Q: What does HISS give for Pt on Zr's site in monoclinic ZrO2 (space group P21/c) (net spin 0 μB at charge 0 and 1 μB at charge -1) (remark: one charge is never the lowest (negative U); such barriers missed their lab check, and real ones can be far lower)?
A: The Marcus barrier height for electron trapping at the defect with charge 0 is 0.07 eV.